Simulation summary

In the lab, CuCl (F-43m) shows a band gap of 3.4 eV (0 K). At the PBE+D3(BJ) level, zinc-blende CuCl [F-43m] (remark: doubtful: the cells may differ in a second way, such as a distortion that only some of them made, so their differences needn't come from the stated change) shows a calculated band gap of 0.5 eV.

According to rev-vdW-DF2, an ultrathin sheet of MnNiTe2 [R3m, #160] (1 layer) has a calculated band gap of 0.0 eV.

At the DFT (PBEsol) level, Bi2Cl5F [I4/mmm, #139] shows a calculated band gap of 1.2 eV.

In experiments on SiO2 (phase not stated), the band gap is 9.0 eV (300 K). According to HSE06@PBE, silica (SiO2) [C2221, #20] has a calculated band gap of 7.5 eV.